DFT results

dimerized silicon (100)-(2×1) with one Si–H bond per dimer atom, reaction Si-H* + TaCl5 → Si-TaCl4* + HCl (ligand exchange on a hydrogen-ended surface), simulation cell of area 1.18 nm²; transition-state theory on RPBE//r2SCAN+rVV10 (remark: not checked against measurements); log10 of the reaction rate per free site (s⁻¹) from the gas phase at 1 Torr and 100 °C -26.1; log10 of the reaction rate per free site (s⁻¹) from the gas phase at 1 Torr and 200 °C -20.3; log10 of the reaction rate per free site (s⁻¹) from the gas phase at 1 Torr and 300 °C -16.6; log10 of the reaction rate per free site (s⁻¹) from the gas phase at 1 Torr and 400 °C -13.9